Calculated properties

Na2BaMn(PO4)2 (P-3m1) / r²SCAN+U / m*_DOS (electrons): 0.52 m_0 / effective density of states at the conduction band edge at 300 K: 9.3e+18 cm⁻³ / E(next same-spin CB) − E(lowest CB): 0.64 eV / effective mass of a hole (m*_h): 5.8 m_0 / hole DOS effective mass: 9.7 m_0 / VB effective density of states at 300 K: 7.6e+20 cm⁻³
Cr₂CsFeO₈ (C2/m, No. 12) / r²SCAN+U shifted to the HSE06 gap / long-wavelength refractive index: 2.04 / electronic contribution to the dielectric constant: 4.16 / refractive index n (λ = 589 nm): 2.16 / zero-frequency electronic birefringence Δn(0): 0.047 / birefringence value (Δn) at λ = 589 nm: 0.072 / Abbe number V_d: 11
HKO₇S₂ (P2₁/c, No. 14) / HSE06 / theoretical E_g: 7.58 eV
AlHfIrV (F-43m, No. 216) / r²SCAN shifted to the HSE06 gap / long-wavelength refractive index: 3.93 / electronic contribution to the dielectric constant: 15.5 / refractive index n (λ = 589 nm): 4.68 / absorption threshold for vertical transitions at α = 1 μm⁻¹: 1.91 eV / theoretical absorption threshold measured from the band-gap energy: 0.45 eV / absorption threshold for vertical transitions at α = 10 μm⁻¹: 2.58 eV